First-principles data

Crystal, Space group, System, Method, Mean outward shift of the defect site's first shell of neighbours [Å], Largest shift of a host atom [Å]
Cu2 Pt9 Ti1, P4/mmm, "neutral point defect V_Pt (site 3 of 4), supercell size: 48 atoms", r2SCAN, -0.047, 0.059